{"compound": "LiSc2In", "space_group": "Cmcm", "method": "DFT-PBEsol", "elastic-constant Debye temperature T_D [K]": 333.8}
{"compound": "InGaAs2", "space_group": "Cm", "method": "MACE-MPA-0 (machine-learned potential)", "lowest zone-center optical phonon frequency (negative if imaginary) [cm^-1]": 45.55}
{"compound": "VAu", "space_group": "Cmmm", "method": "r2SCAN+SOC", "mean atomic volume [Å³ per atom]": 15.2}
{"compound": "LaCoNiAs2", "space_group": "I-4m2", "method": "DFT-PBEsol", "C13 [GPa]": 93.11, "C44 [GPa]": 57.01, "highest spin magnetic moment among all atomic sites [μB]": 0.514, "Poisson's ratio from the Hill-averaged bulk and shear moduli": 0.331, "longitudinal sound velocity v_l (polycrystalline) [km/s]": 4.589, "transverse sound velocity v_t of the polycrystalline aggregate [km/s]": 2.306}
{"compound": "Cs2MgBr4", "space_group": "I4/mmm", "method": "GW (G0W0 from HSE06)", "calculated bandgap energy [eV]": 6.52}
{"compound": "CMn2", "space_group": "P-3m1", "system": "lattice parameters set to CV2 values", "method": "DFT-PBEsol", "net magnetic moment μ [μB per atom]": 1.35}
{"compound": "Hf2NbAg", "space_group": "P4/mmm", "method": "DFT-r2SCAN", "lattice parameter a [Å]": 3.378, "c-axis length [Å]": 6.936, "D_calc [g/cm³]": 11.70, "average nearest-neighbor distance [Å]": 2.929}
{"compound": "4H-Ge", "space_group": "P63/mmc", "system": "+3.6% equibiaxial strain in (11-20), other strain components zero", "method": "SCAN", "calculated bandgap energy [eV]": 0.00}
{"compound": "InNbO4", "space_group": "P2/c", "system": "pressurized to 8 GPa", "method": "DFT-HSE06", "calculated bandgap energy [eV]": 5.06}
{"compound": "TiNiGe", "space_group": "Pnma", "system": "under uniaxial strain of +2% in the [010] direction", "method": "MACE-MPA-0 (machine-learned potential)", "strain energy per atom [meV per atom]": 2.340, "uniaxial stress σ (positive in tension) [GPa]": 2.672}
{"compound": "K2CdSnS4", "space_group": "C2", "method": "DFT-PBEsol", "remark": "without LO-TO splitting", "highest phonon wavenumber at q = 0 (without LO–TO splitting) [cm^-1]": 345}
{"compound": "Ca3Al4Zn2", "space_group": "P-62m", "method": "DFT (LDA)", "remark": "doubtful", "density of electronic states g(E) within roughly 0.2 eV on either side of the Fermi level [states/eV per atom]": 0.495}